Computed values

r2SCAN+rVV10 gives TlBaYBr6 (space group P-31c) a volume of 39 Å³ per atom.
r2SCAN+rVV10 gives CH₁₀BN₃ (space group I4₁/amd) a calculated band gap of 5.8 eV.
r2SCAN predicts that Y₃Pd₈Au (space group R3m) has a ρλ figure of merit along the worst transport axis of 22.6 ×10⁻¹⁶ Ω m².
r2SCAN+U+rVV10 predicts that Mn(NH₂SO₃)₂·4H₂O (space group P2₁/c) has a magnetic moment on the manganese atom of 4.28 Bohr magnetons.
r2SCAN+U predicts that BaV7O9 (space group P4/mmm) (remark: metallic, and in good metals electrons carry most of the heat) has a ratio of bulk to shear moduli (K/G) of 1.52, a speed of longitudinal sound waves of 7.50 km s⁻¹, a transverse elastic wave velocity vt of 4.44 km s⁻¹, an average sound velocity of 4.92 km s⁻¹, a θ_Debye of 653 K and a minimum lattice thermal conductivity of 1.8 W/m-K.
r2SCAN gives GdMoO₄F (space group P2₁/c) a site-averaged Gd spin moment (incl. induced contributions) of 7 Bohr magnetons.
r2SCAN gives IrCu₂Zn₅ (space group I4/mmm) a real part of the relative permittivity at 633 nm of -11 and an imaginary permittivity ε″ at 633 nm of 15.
r2SCAN gives CsCrO₃F (space group Cc) an electron DOS mass mde of 11 mₑ, a NC (300 K) of 9.6e+20 cm⁻³, an E_CB2 − E_CB1 of 0.00 eV, an effective hole mass of 9.9 mₑ, a hole DOS effective mass of 7.7 mₑ and an effective density of states for holes at room temperature of 5.4e+20 cm⁻³.